DFT results

Q: What does DD-PBE0 on HSE06 geometries give for Ge on Si's site next to N on Si's site in diamond cubic Si (Fd-3m) (charge 0, spin 1/2, about C3v symmetry, nucleus: Si with 4 Si at 2.35 Å, 3.77 Å from the atom with the most spin, mean of 3 alike) (remark: sensitive to the k-mesh; the isotropic part lacks core polarization)?
A: The isotropic ²⁹Si hyperfine coupling a is -27.6 MHz and the axial ²⁹Si hyperfine coupling b (A∥ = a + 2b) is -3.71 MHz.

Q: What does r2SCAN give for an O atom (bonded to 1 In and 3 Zn; 2.28 Å from the defect) at interstitial H (charge +1; as a hydroxyl; nearest metals In at 2.5 Å, Zn at 2.5 Å, Zn at 2.5 Å, Zn at 2.7 Å and In at 2.8 Å) in amorphous 1:1:4 indium-gallium-zinc oxide (remark: not checked against measurements; a learned potential made the glass; includes a lasting rearrangement of the glass; without the cell's charged background, about 0.2 eV higher per unit of positive charge; with the core hole its sign may differ)?
A: The initial-state O 1s binding-energy shift (relative to its element's mean in the defect-free film) is -0.30 eV and the initial-state O 1s binding-energy shift (relative to the same atom without the defect) is -0.02 eV.

Task: estimate the r²SCAN with HSE06 band edges result for interstitial Li in GeSi3 (P-4m2) (an ordered alloy, with the pure elements as reservoirs) (remark: a lower state may be missing; not checked against measurements).
Answer: formation energy with Fermi level in mid gap -0.10 eV and most stable charge with Fermi level in mid gap 1 e

Q: What does r2SCAN give for an O atom (bonded to 2 In and 2 Zn at 1.90 to 2.23 Å) in low-density a-InGaZnO4 (ρ = 5.24 g/cm³) (undefected host, quenched structure no. 5) (remark: such values missed their lab check; a learned potential made the glass)?
A: The quadrupole coupling C_Q of ¹⁷O is 4.25 MHz and the field-gradient asymmetry η is 0.21.

Q: What does PBEsol give for a 2-atom Ru cluster on bare TiN(111), ending in Ti (lowest flat-lying form) (remark: includes a change of the slab's own moment; the slab's magnetism may be an artefact)?
A: The shortest Ru-Ru distance within the cluster is 2.97 Å, the shortest distance to a surface Ti atom is 2.33 Å, the net Bader charge on the cluster is -1.97 e, the net Hirshfeld spin moment on the cluster is 0.0 μB and the adhesion energy against the free cluster frozen in this shape (positive if bound) is 12.84 eV.

Task: estimate the ωB97X-D3(BJ) result for gaseous B(NH2)2⁺ (singlet, cation of: diamidoboron).
Answer: zero-point energy 1.546 eV, lowest harmonic wavenumber 360 cm-1 and highest harmonic wavenumber 3632 cm-1

Task: estimate the r²SCAN-D4//ωB97X-D3(BJ) result for the gas-phase dissociative electron attachment e⁻ + IrO2(OH)2 → IrO2(OH) + OH⁻ (remark: not checked against measurements).
Answer: thermochemical threshold energy at 0 K 0.32 eV

Q: What does r²SCAN + T-matrix and Boltzmann transport give for indium-site tungsten (W(In)) in zinc-blende InP (#216) (defect conc. 1E20/cm3, q = +1, 2 unpaired e⁻, excl. free-carrier scattering) (remark: this method missed its lab check on dopants that give free carriers; the defect's scattering is probably a little low; leaves out scattering by the defect's spin or reorientation)?
A: The lattice thermal conductivity at 300 K (with only the defect's force-constant change) is 37.0 W/(m K).

Q: What does PBEsol give for polar orthorhombic ZrO2 (space group Pca2_1) with 6.25% of the cations replaced by Y and 6.25% by Ta (in-plane cell vectors of the polar phase's (001) plane scaled by +2% biaxial strain, own orientation of lowest energy, one special quasi-random Zr28Y2Ta2O64 cell) (remark: not checked against measurements)?
A: The calculated band gap (counting any defect levels) is 3.7 eV.

Q: What does r²SCAN-D4//PBE0-D3(BJ) give for the gas-phase reaction Ni(acac)2 → Ni(acac)(CH3) + CH3C(O)CHCO (acac: acetylacetonate) (remark: not checked against measurements; the program warned about an electronic state; a ground state's spin is unsure)?
A: The reaction enthalpy at 298 K is 298.6 kJ/mol.

Task: estimate the r²SCAN-D4//PBE0-D3(BJ) result for the gas-phase reaction VF3 → VF2 + F.
Answer: bond dissociation enthalpy at 298 K 521.7 kJ/mol

Task: estimate the HSE06 at r²SCAN's lattice result for the titanium–nitrogen complex (Ti(Hf)–N(O)) in m-HfO2 (charge +3, at a 3-fold site of O, C1 symmetry, local vibrational mode: the only one) (remark: its lab check passed, but had no case like this; the structure may be metastable in r2SCAN).
Answer: harmonic wavenumber 988 cm-1